Computed values

amorphous HfO$_{2}$ surface bearing 6.7 OH groups per nm², dimethylbis(methylcyclopentadienyl)hafnium adsorbed on a full inhibitor layer of aniline (bound by aniline + OH* → C6H6N* + H2O; 4.2 per nm²), less one molecule per cell,, 1.19 nm² periodic slab model | transition-state theory on HSE06-D3(BJ)//r2SCAN+rVV10 (remark: not checked against measurements; one patch of a glass that a learned potential made; with estimated vibrations) | Arrhenius activation energy for molecular desorption (250 °C): 0.79 eV | log10 of the first-order rate constant for molecular desorption in s⁻¹ at 150 °C: 8.9 | log10 of the first-order rate constant for molecular desorption in s⁻¹ at 250 °C: 10.8 | log10 of the first-order rate constant for molecular desorption in s⁻¹ at 350 °C: 12.0
bare TiN(100), MoCl5 adsorbed, 1.16 nm² cell | transition-state theory on rev-vdW-DF2//r2SCAN+rVV10 (remark: not checked against measurements) | Arrhenius activation energy for molecular desorption (250 °C): 5.58 eV | log10 of the first-order rate constant for molecular desorption in s⁻¹ at 150 °C: -47.3 | log10 of the first-order rate constant for molecular desorption in s⁻¹ at 250 °C: -34.6 | log10 of the first-order rate constant for molecular desorption in s⁻¹ at 350 °C: -26.0 | log10 of the first-order rate constant for molecular desorption in s⁻¹ at 450 °C: -19.8
amorphous Si$_{3}$N$_{4}$ surface with 4.3 NH$_{2}$ nm⁻² and 4.3 NH nm⁻², Mo(C6H6)2 adsorbed on a full inhibitor layer of acetic acid (bound by AcOH + NH2* → C2H3O2* + NH3; 4.3 per nm²), 1.16 nm² periodic slab model | transition-state theory on rev-vdW-DF2//r2SCAN+rVV10 (remark: not checked against measurements; a structure isn't fully relaxed; one patch of a glass that a learned potential made; the slab has a lower form; with estimated vibrations) | Arrhenius activation energy for molecular desorption (250 °C): 0.52 eV | log10 of the first-order rate constant for molecular desorption in s⁻¹ at 150 °C: 10.2 | log10 of the first-order rate constant for molecular desorption in s⁻¹ at 250 °C: 11.4 | log10 of the first-order rate constant for molecular desorption in s⁻¹ at 350 °C: 12.2
bare Ru(0001), MoCl5 adsorbed on a full inhibitor layer of bis(dimethylamino)dimethylsilane (bound by SiMe2(NMe2)2 → SiC6H17N2* + ½ H2; 1.9 per nm²), less one molecule per cell,, 1.57 nm² cell | transition-state theory on r2SCAN+rVV10 (remark: not checked against measurements; with estimated vibrations) | Arrhenius activation energy for molecular desorption (400 °C): 6.11 eV | log10 of the pre-exponential for desorption of the adsorbed molecule without reaction, in s⁻¹, at 400 °C: 18.6 | log10 of the first-order rate constant for molecular desorption in s⁻¹ at 250 °C: -40.3 | log10 of the first-order rate constant for molecular desorption in s⁻¹ at 400 °C: -27.2 | log10 of the first-order rate constant for molecular desorption in s⁻¹ at 550 °C: -18.8
clean molybdenum (110) surface, bis(ethylcyclopentadienyl)ruthenium adsorbed on a full inhibitor layer of butylphosphonic acid (bound by BuPO3H2 → PC4H10O3* + ½ H2; 5.9 per nm²), less one molecule per cell,, 1.54 nm² periodic slab model | transition-state theory on optB88-vdW//r2SCAN+rVV10 (remark: not checked against measurements; the reference layer relaxed to a lower form; with estimated vibrations) | Arrhenius activation energy for molecular desorption (250 °C): 0.75 eV | log10 of the first-order rate constant for molecular desorption in s⁻¹ at 150 °C: 9.3 | log10 of the first-order rate constant for molecular desorption in s⁻¹ at 250 °C: 11.1 | log10 of the first-order rate constant for molecular desorption in s⁻¹ at 350 °C: 12.2
clean copper (111) surface, tetraisopropoxohafnium adsorbed on a full inhibitor layer of acetylacetone (enol) (bound by Hacac → C5H7O2* + ½ H2; 2.7 per nm²), 1.48 nm² periodic slab model | transition-state theory on optB88-vdW//r2SCAN+rVV10 (remark: not checked against measurements; the inhibitors move aside, over an unknown barrier; with estimated vibrations) | Arrhenius activation energy for molecular desorption (250 °C): 1.27 eV | log10 of the first-order rate constant for molecular desorption in s⁻¹ at 150 °C: 5.9 | log10 of the first-order rate constant for molecular desorption in s⁻¹ at 250 °C: 8.8 | log10 of the first-order rate constant for molecular desorption in s⁻¹ at 350 °C: 10.7
clean tungsten (110) surface, Mo(CO)6 adsorbed on a full inhibitor layer of thiophene (bound by thiophene → C4H4S*; 2.7 per nm²), 1.48 nm² periodic slab model | transition-state theory on optB88-vdW//r2SCAN+rVV10 (remark: not checked against measurements; with estimated vibrations) | Arrhenius activation energy for molecular desorption (250 °C): 0.59 eV | log10 of the first-order rate constant for molecular desorption in s⁻¹ at 150 °C: 9.4 | log10 of the first-order rate constant for molecular desorption in s⁻¹ at 250 °C: 10.8 | log10 of the first-order rate constant for molecular desorption in s⁻¹ at 350 °C: 11.7
methylated amorphous SiO2 (a model of SiOCH), with 2.8 Si-CH3 and 1.4 OH per nm², carrying the product of O-H* + RuCp2 → O-Ru(C5H5)* + CpH, H2 adsorbed, 1.45 nm² cell | transition-state theory on HSE06-D3(BJ)//r2SCAN+rVV10 (remark: not checked against measurements; one patch of a glass that a learned potential made; the slab may have a lower form) | Arrhenius activation energy for molecular desorption (250 °C): 0.41 eV | log10 of the first-order rate constant for molecular desorption in s⁻¹ at 150 °C: 10.5 | log10 of the first-order rate constant for molecular desorption in s⁻¹ at 250 °C: 11.4 | log10 of the first-order rate constant for molecular desorption in s⁻¹ at 350 °C: 12.0 | log10 of the first-order rate constant for molecular desorption in s⁻¹ at 450 °C: 12.5
disordered RuO2 layer on Ru(0001), with 3.8 OH per nm² (a model of ruthenium's native oxide), tricarbonyl(trimethylenemethane)ruthenium adsorbed on a full inhibitor layer of aniline (bound by aniline + OH* → C6H6N* + H2O; 3.8 per nm²), less one molecule per cell,, 1.57 nm² cell | transition-state theory on optB88-vdW//r2SCAN+rVV10 (remark: not checked against measurements; its electronic state is in doubt; one patch of a glass that a learned potential made; with estimated vibrations) | Arrhenius activation energy for molecular desorption (250 °C): 1.02 eV | log10 of the first-order rate constant for molecular desorption in s⁻¹ at 150 °C: 5.4 | log10 of the first-order rate constant for molecular desorption in s⁻¹ at 250 °C: 7.7 | log10 of the first-order rate constant for molecular desorption in s⁻¹ at 350 °C: 9.3
amorphous Al$_{2}$O$_{3}$ surface bearing 7.2 OH groups per nm², 1-hexyne adsorbed, 1.11 nm² periodic slab model | transition-state theory on rev-vdW-DF2//r2SCAN+rVV10 (remark: not checked against measurements; includes a surface proton's move; one patch of a glass that a learned potential made; the slab has a lower form) | Arrhenius activation energy for molecular desorption (250 °C): 0.63 eV | log10 of the first-order rate constant for molecular desorption in s⁻¹ at 150 °C: 9.5 | log10 of the first-order rate constant for molecular desorption in s⁻¹ at 250 °C: 11.0 | log10 of the first-order rate constant for molecular desorption in s⁻¹ at 350 °C: 12.0 | log10 of the first-order rate constant for molecular desorption in s⁻¹ at 450 °C: 12.6
amorphous TiO$_{2}$ surface bearing 4.1 OH groups per nm², H2 adsorbed on a full inhibitor layer of acetylacetone (enol) (bound by Hacac + OH* → C5H7O2* + H2O; 2.0 per nm²), 1.46 nm² periodic slab model | transition-state theory on ωB97M-V//r2SCAN+rVV10 (remark: r2SCAN+rVV10 missed its lab check on layers' densities and losses; one patch of a glass that a learned potential made) | Arrhenius activation energy for molecular desorption (250 °C): 0.07 eV | log10 of the first-order rate constant for molecular desorption in s⁻¹ at 150 °C: 12.5 | log10 of the first-order rate constant for molecular desorption in s⁻¹ at 250 °C: 12.7 | log10 of the first-order rate constant for molecular desorption in s⁻¹ at 350 °C: 12.8 | log10 of the first-order rate constant for molecular desorption in s⁻¹ at 450 °C: 12.8
amorphous Ta$_{2}$O$_{5}$ surface bearing 4.7 OH groups per nm², (ethylcyclopentadienyl)(pyrrolyl)ruthenium adsorbed, 1.27 nm² periodic slab model | transition-state theory on r2SCAN+rVV10 (remark: not checked against measurements; one patch of a glass that a learned potential made; the slab has a lower form) | Arrhenius activation energy for molecular desorption (250 °C): 1.83 eV | log10 of the pre-exponential for desorption of the adsorbed molecule without reaction, in s⁻¹, at 250 °C: 18.7 | log10 of the first-order rate constant for molecular desorption in s⁻¹ at 150 °C: -3.1 | log10 of the first-order rate constant for molecular desorption in s⁻¹ at 250 °C: 1.1 | log10 of the first-order rate constant for molecular desorption in s⁻¹ at 350 °C: 3.9 | log10 of the first-order rate constant for molecular desorption in s⁻¹ at 450 °C: 5.9